Calculated properties

We ran r2SCAN-D4//ωB97X-D3(BJ) on F-atom loss on electron ionization of gaseous PtF₃ (products: PtF₂⁺ + F + 2 e⁻) (remark: not checked against measurements) and found that its thermodynamic energy threshold E_thr at 0 K is 13.82 eV. We ran r2SCAN-D4//ωB97X-D3(BJ) on the dissociation of an isolated PH₂(NCO) molecule into PH(NCO) and H⁻ upon capture of a free electron (remark: not checked against measurements) and found that its thermodynamic energy threshold E_thr at 0 K is 2.39 eV. When the gas-phase DEA reaction Sn(GeH₃)Cl₃ + e⁻ → Sn(GeH₃)Cl₂⁻ + Cl is calculated with r2SCAN-D4//ωB97X-D3(BJ) (remark: not checked against measurements), the thermodynamic energy threshold E_thr at 0 K is 0.41 eV. We ran CCSD(T)//ωB97X-D3(BJ) on the ionizing electron–CoO(OH)₂ collision producing CoO(OH) + OH⁺ + 2e in the gas phase (remark: not checked against measurements; some of this molecule's thresholds have a large triples correction) and found that its thermodynamic energy threshold E_thr at 0 K is 15.34 eV. When RhBr(CO)⁻ formation through loss of neutral CO in DEA to gaseous RhBr(CO)₂ is calculated with ωB97M-V//ωB97X-D3(BJ) (remark: not checked against measurements), the thermodynamic energy threshold E_thr at 0 K is -1.15 eV. We ran r2SCAN-D4//ωB97X-D3(BJ) on the gas-phase ion-pair formation e⁻ + Si(NMe2)3(OEt) → Si(NMe2)3⁺ + OEt⁻ + e⁻ (remark: not checked against measurements) and found that its thermodynamic energy threshold E_thr at 0 K is 8.30 eV. When H-atom loss on electron ionization of gaseous MoH(CO)₂ (products: Mo(CO)₂⁺ + H + 2 e⁻) is calculated with B2GP-PLYP-D3(BJ)//ωB97X-D3(BJ) (remark: not checked against measurements), the thermodynamic energy threshold E_thr at 0 K is 9.85 eV. We ran ωB97M-V//ωB97X-D3(BJ) on gas-phase dissociative attachment (e + (CF₃)₂CO → CF₃⁻ + CF₃CO) (parent molecule: hexafluoroacetone) (remark: not checked against measurements) and found that its thermodynamic energy threshold E_thr at 0 K is 1.71 eV. When the gas-phase dissociative ionization e⁻ + InMe2(SH) → InMe2 + SH⁺ + 2 e⁻ is calculated with ωB97M-V//ωB97X-D3(BJ) (remark: not checked against measurements), the thermodynamic energy threshold E_thr at 0 K is 13.81 eV. We ran ωB97M-V//ωB97X-D3(BJ) on the gas-phase dissociative ionization e⁻ + RuMeCl3 → RuCl3⁺ + CH3 + 2 e⁻ (remark: not checked against measurements; a ground state's spin is unsure) and found that its thermodynamic energy threshold E_thr at 0 K is 11.75 eV. When the gas-phase ion-pair formation e⁻ + AlMe2(hfac) → AlMe2⁺ + hfac⁻ + e⁻ (hfac: hexafluoroacetylacetonato) is calculated with r2SCAN-D4//ωB97X-D3(BJ) (remark: not checked against measurements), the thermodynamic energy threshold E_thr at 0 K is 8.13 eV. When the gas-phase DEA reaction CHF₂Cl + e⁻ → CHF₂⁻ + Cl is calculated with r2SCAN-D4//ωB97X-D3(BJ) (remark: not checked against measurements), the thermodynamic energy threshold E_thr at 0 K is 3.08 eV. When the gas-phase DEA reaction Mo(CF₃)F₅ + e⁻ → Mo(CF₃)F₄⁻ + F is calculated with r2SCAN-D4//ωB97X-D3(BJ) (remark: not checked against measurements), the thermodynamic energy threshold E_thr at 0 K is 0.51 eV. We ran ωB97M-V//ωB97X-D3(BJ) on the reaction Sb(OH)(g) + e⁻ → Sb⁺(g) + OH⁻(g) + e⁻ (remark: not checked against measurements; an atom's spin-orbit lowering may be too small) and found that its thermodynamic energy threshold E_thr at 0 K is 9.93 eV. We ran PBE0-D3(BJ)//ωB97X-D3(BJ) on the gas-phase dissociative ionization e⁻ + AlH(NH2)2 → AlH(NH2)⁺ + NH2 + 2 e⁻ (remark: not checked against measurements) and found that its thermodynamic energy threshold E_thr at 0 K is 11.34 eV. When the dissociative (e,2e) reaction of gas-phase GaF₂I leading to neutral GaFI and the F⁺ ion is calculated with CCSD(T)//ωB97X-D3(BJ) (remark: not checked against measurements), the thermodynamic energy threshold E_thr at 0 K is 22.52 eV.